With LAK on r2SCAN geometries, we obtain for an O atom (bonded to 1 In, 1 Ga and 2 Zn; 3.04 Å from the defect) at an O vacancy (charge 0; the missing O was bonded to 3 In; nearest metals In at 1.8 Å, In at 2.0 Å, In at 2.5 Å, Zn at 3.4 Å and Ga at 3.5 Å) in non-crystalline In–Ga–Zn oxide with [In]:[Ga]:[Zn] = 2:3:1 (remark: such values missed their lab check; a learned potential made the glass; the sign means little, as η is near 1) an oxygen-17 quadrupolar coupling C_Q of -1.87 MHz.